Calculated properties

KAs4O6Br in P6/mmm by PBEsol (remark: without LO-TO splitting) => top zone-centre optical mode 786 cm^-1
TaRuCo2 in No. 123 by r2SCAN (remark: without LO-TO splitting) => top zone-centre optical mode 241 cm^-1